CsPbInCl6 [P312] was studied in MACE-MPA-0 (machine-learned potential), where its lowest zone-centre optic mode frequency (negative when imaginary) equals 28.26 1/cm.

Within r2SCAN+D3(BJ), SnTiZrS₆ [P3m1] (+1% uniaxial strain along [11-20]) is found to have a lowest zone-centre optic mode frequency (negative when imaginary) of 23.83 1/cm.

Ga₂In₅P₅As₂ [R3m] (at 3 GPa) was studied in PBEsol, where its lowest zone-centre optic mode frequency (negative when imaginary) equals 28.31 1/cm.

ZrAuAsO₅ [C2/c] was studied in HSE06, where its lowest zone-centre optic mode frequency (negative when imaginary) equals -128.5 1/cm.

Within PET-OMat-S (machine-learned potential), ZnPrLaCa [I4/mmm] is found to have a lowest zone-centre optic mode frequency (negative when imaginary) of 50.10 1/cm.

LiSrZnF6 [P312] (+0.75% biaxial strain in the (0001) plane) was studied in HSE06, where its lowest zone-centre optic mode frequency (negative when imaginary) equals -385.9 1/cm.

Within HSE06, CsF₂ [I4/mmm] (+5.4% shear strain between [110] and [001]) is found to have a lowest zone-centre optic mode frequency (negative when imaginary) of 105.0 1/cm.

GaRh₂CaSi [I4mm] (at 5 GPa) was studied in HSE06, where its lowest zone-centre optic mode frequency (negative when imaginary) equals 165.6 1/cm.